First-principles data

GGA-PBEsol run on SrS2 (C2/c), (010) surface, 4.5 Å film finished: valence band maximum below the vacuum level = 5.0 eV
r2SCAN+D3(BJ) run on Zr₂TiS₃Se₃ (Cm, no. 8), free-standing 2D crystal, 2-layer-thick film finished: valence band maximum below the vacuum level = 6.0 eV
mBEEF run on Pb3SeTe2 (C2/c), (010) surface, 6.7 Å film finished: valence band maximum below the vacuum level = 4.6 eV
GGA-PBEsol run on ordered Mg₀.₅Hg₀.₅Se(010) slab (Cm, no. 8), 10.7 Å thick film finished: valence band maximum below the vacuum level = 5.8 eV